[HSE06 at r2SCAN's lattice] 4H-SiC [P6₃mc, no. 186], S–vacancy complex (S_C–Vac_Si), 4H polytype, charge -1, C1 but nearly Cs symmetry: average S–Si bond length over 3 bonds to the defect S = 2.174 Å